- H⁻ formation from gaseous SiH₂(OH₂) by electron-induced ion-pair dissociation, leaving SiH(OH₂)⁺: ωB97M-V//ωB97X-D3(BJ) (remark: not checked against measurements) thermochemical threshold energy at 0 K 8.79 eV
- NiSi [Pnma], randomly placed interstitial N atoms, 3.1 per 100 lattice sites: r²SCAN on PBEsol geometries (remark: a cell changed shape, which a film might not allow) density of states at the Fermi level 0.27 states/(eV atom)
- unsupported 8-cation-layer HfO₂ (112) slab cleaved from the tetragonal P42/nmc phase, indexed on a 3.6 × 3.6 × 5.2 Å cell, with 5 H2O taken up on each face per 36 Å² cell: PBEsol on r²SCAN+rVV10 geometries (remark: not checked against measurements; the film left that phase as it relaxed, and what it became depends on the search) excess energy per surface area (mean of both faces, relative to the crystal and free H2O at 0 K) -1.279 J/m², energy relative to the bulk monoclinic (P21/c) phase and free H2O at 0 K -228.0 meV per cation
- reaction Mo((CH3)3CN)* → MoN* + CH3C(CH3)CH3* on Mo/N-terminated β-Mo2N(001): optB88-vdW//rev-vdW-DF2 (remark: this method puts whole depositions too far uphill; the program warned about an electronic state) reaction energy (each species adsorbed separately) 0.00 eV